Calculated properties

- otherwise clean GaN(11-20), reaction C2H5* + H* → C2H6(g) (recombinative desorption) at two bonded surface atoms (Ga-C2H5 and N-H), 1.14 nm² cell: r2SCAN+rVV10 (remark: this method missed its lab check on barriers) activation barrier 2.06 eV, reverse barrier (from the adsorbed products) 1.50 eV
- stack of Al2O3 on As-terminated GaAs(001), interface 1, the upper As-terminated (001) face of GaAs against Al2O3: r²SCAN (remark: one small model of the interface; the same calculation in HSE06 missed its lab check) valence band offset (VBM of GaAs less that of amorphous Al2O3) 3.35 eV, conduction band offset (CBM of amorphous Al2O3 less that of GaAs) 0.17 eV
- monoclinic Hf0.5Zr0.5O2 (P21/c) alloyed with Mg and W at 3.12% and 3.12% of the metal sites, respectively, no applied stress, one SQS realization with cell contents Hf15Zr15MgWO64: HSE06 (remark: not checked against measurements) mean optical permittivity 4.41
- near-interface oxygen vacancy in a-SiO2/a-InGaZnO4, structural model 2, layer: amorphous InGaZnO4, distance from interface 1: 0.5 Å, bonded atoms: 1 In + 1 Si + 1 Zn, Fermi level: VBM of a-InGaZnO4, reference: O2 molecules: HSE06 (remark: one site in one model; includes a wider rearrangement of the stack; not converged with the cell's size; a lower structure may be missing; not checked against measurements) formation energy (charge +2) -0.83 eV
- molybdenum (Mo) (Im-3m, no. 229), freestanding 4.01-nm-thick (110)-oriented thin film, d = 18 ML, current parallel to [001], T = 300 K: PBEsol on rescaled r2SCAN geometries (remark: not checked against measurements) ballistic conductance per width 65.9 G₀/nm, ballistic conductance per cross-sectional area 1.28 ×10¹⁵ S/m², ratio to the bulk's ballistic conductance per area 0.978, ratio to the bulk's conductivity (at the same constant relaxation time) 0.893
- a-InGaO (In:Ga = 1:1), O atom (bonded to 2 In and 1 Ga at 1.86 to 2.22 Å), melt-quench model no. 2, without defects: r2SCAN with semicore states (remark: such values missed their lab check; a learned potential made the glass) quadrupole coupling C_Q of ¹⁷O 5.23 MHz
- bare Cu(111) surface, (cyclopentadienyl)trimethoxohafnium adsorbed, surface cell area 0.88 nm²: r2SCAN+rVV10 molecular adsorption energy (negative if bound) -1.34 eV
- the aqueous cleavage of the Ge-H bond of Ge(OH)3-H by HF2⁻, 3 further explicit waters, etchant at 1 mol/L, associative path: ωB97M-V/C-PCM//B3LYP-D4 (remark: this method missed its lab check; ωB97M-V's barriers for Ge and SiGe are far above those from measured etch rates) Gibbs energy barrier at 25 °C (largest rise from the reactants or any minimum reached first) 106.9 kJ/mol, log10 of the Eyring rate per bond in s⁻¹ (25 °C, 1 mol/L of etchant) -5.9
- yttrium monosilicide (YSi) (Cmcm, no. 63), stoichiometric compound: PBEsol + transition-state theory with r2SCAN vibrations (remark: the same calculation in r2SCAN missed its lab check on diffusion in compounds; a lower path may exist) Arrhenius activation energy at 300 °C of the net-transport (not tracer) diffusivity of whole formula units (along c) 4.42 eV, log10 of the net-transport (not tracer) diffusivity of whole formula units in cm²/s at 100 °C (along c) -60.1, log10 of the net-transport (not tracer) diffusivity of whole formula units in cm²/s at 300 °C (along c) -39.3, log10 of the net-transport (not tracer) diffusivity of whole formula units in cm²/s at 400 °C (along c) -33.5
- the reaction Ir(CH2CHCH2)(CO)3* → Ir(CH2CCH2)(CO)3* + H* on Ir(111): r2SCAN+rVV10//rev-vdW-DF2 (remark: the same calculation in rev-vdW-DF2 missed its lab check; a bond is so stretched that an adsorbate may be little more than its pieces; a ligand is bound by another atom than usual; the barrier may be far too high, as the path may not begin at the reactant's lowest pose; it probably has a faster way to split) activation barrier from the adsorbed reactant 0.40 eV
- pair of bare W(110) and, as its reference, amorphous SiO2 with 4.1 OH/nm², initial uptake of Hf(NO3)4 after the inhibitor acetylacetone (enol) (100 Pa; a layer with a one-molecule gap in each cell wherever it stays), precursor pressure of 10 Pa: transition-state theory on r2SCAN+rVV10 (no better than guessing on published processes) (remark: this method missed its lab check on sticking probabilities; first steps on ideal surfaces, not a film's selectivity; one patch of a glass that a learned potential made; the slab has a lower form; this approach missed its lab check on selectivity; uptake on W(110) may be too high) log10 of the uptake rate on W(110) over that on SiO2 (250 °C) 2.6, log10 of the uptake rate on W(110) over that on SiO2 (350 °C) 3.2
- polar orthorhombic Hf0.5Zr0.5O2 (space group 29) with cation-site Gd at 6.25% and compensating O vacancies on 1.56% of the O sublattice, polar-phase (111) in-plane lattice, ε∥ = -2%, this phase in its lowest-energy epitaxial orientation, single quasirandom Hf15Zr15Gd2O63 supercell: r2SCAN+rVV10 mean Bader charge of Gd 2.19 e, mean Bader charge of Hf 2.72 e, mean Bader charge of Zr 2.68 e, mean Bader charge of O -1.36 e
- wurtzite Al0.67Sc0.33N in which Mg replaces 8.33% of the cations and O replaces 8.33% of the anions, σ = 0, monodomain, single SQS configuration, Al28Sc16Mg4N44O4: LDA (remark: not checked against measurements) elastic constant C11 292 GPa, elastic constant C12 160 GPa, elastic constant C13 139 GPa, elastic constant C33 160 GPa, elastic constant C44 104 GPa
- Σ3 (112)[1-10] symmetric tilt grain boundary of CsCl-structured RuAl with substitutional Ta on Al sites, 2.29 at/nm² of solute: r2SCAN + Landauer transport (remark: this method missed its lab check on pure metals' clean boundaries; may not be converged) specific resistance added to the clean boundary's 0.079 fΩ m², specific resistance 0.734 fΩ m², mean electron reflection probability 50.1 %, Landauer conductance per area 0.6826 ×10¹⁵ S/m²
- Al + Cu system (two neutral atoms in free space), lowest electronic state found, head-on collision, vs. center-of-mass energy: scalar-relativistic LDA (remark: not checked against measurements) distance of closest approach (at 1 eV) 1.610 Å, distance of closest approach (at 3 eV) 1.522 Å, distance of closest approach (at 10 eV) 1.341 Å, distance of closest approach (at 30 eV) 1.115 Å, distance of closest approach (at 100 eV) 0.874 Å, distance of closest approach (at 300 eV) 0.668 Å
- wurtzite BeO with Zn on 41.7% of the cation sites, stress-free, one quasi-random Be28Zn20O48 cell, single domain: r2SCAN+rVV10 (remark: not checked against measurements) elastic constant C11 294 GPa, elastic constant C12 130 GPa, elastic constant C13 117 GPa, elastic constant C33 336 GPa, elastic constant C44 77 GPa